## tetragonal Al3 Ru2 (No. 139)
PBEsol on r2SCAN geometries results
ΔH_f: -0.7 eV atom⁻¹